amorphous SiO2 with 4.1 OH per nm², band of the Si-O stretch of OH bonded to Si (mixed with the bend of OH bonded to Si; motion of the slab's own bonds; one mode per cell) at the reacting site after the step O-H* + (O)2MoCl3* → (O)3MoCl2* + HCl (earlier: MoCl5 binds at O-H and loses Cl as HCl, then the grafted group loses Cl as HCl to another O-H), 1.5 nm² cell | r²SCAN+rVV10 (remark: one small patch, and a learned potential made the glass; the product may have lower forms) | average length of the stretching bonds 1.611 Å | longitudinal Cartesian force constant between the bonded atoms 29.5 eV/Å² | contrib. of named motion to band 35 %